DFT results

Al2O4Pb (No. 40) by DD-RSH-CAM with spin-orbit coupling => calculated DD-RSH-CAM direct–fundamental gap difference Eg,dir − Eg 0.08 eV